First-principles data

- 3R-MoSeS [R3m], holes: r2SCAN + spin-orbit coupling (remark: The undoped crystal's own electrons and holes change the coefficient by 10 μV/K or more up to 10¹⁸ per cm³ at 900 K, and the second set's often at heavier doping and lower temperature too. Those values hang on the gap, and on giving electrons and holes the same relaxation time. r2SCAN usually makes a gap too narrow. HSE06 gives these bands a gap of 1.34 eV) maximum S²σ/τ at room temperature 3.9 ×10¹⁰ W/(m K² s), maximum S²σ/τ at 600 K 11 ×10¹⁰ W/(m K² s), maximum S²σ/τ at 900 K 21 ×10¹⁰ W/(m K² s)